Crystal & System & Method & Remark & Thermochemical threshold energy at 0 K [eV] \\
\hline
the gas-phase dissociative ionization e⁻ + AlF3(py) → AlF2(py)⁺ + F + 2 e⁻ & py: pyridine & r²SCAN-D4//ωB97X-D3(BJ) & not checked against measurements & 12.68 \\
gas-phase dissociative ionization e⁻ + Sn(OMe)2 → Sn(OMe) + OCH3⁺ (rearranged) + 2 e⁻ & - & B2GP-PLYP-D3(BJ)//ωB97X-D3(BJ) & not checked against measurements & 10.74 \\
gas-phase dissociative ionization e⁻ + Ni(MeCp)H → Ni(MeCp) + H⁺ + 2 e⁻ & - & ωB97M-V//ωB97X-D3(BJ) & not checked against measurements & 16.27 \\
gas-phase DEA reaction e⁻ + SnCl → Sn⁻ + Cl & - & CCSD(T)//ωB97X-D3(BJ) & not checked against measurements & 2.57 \\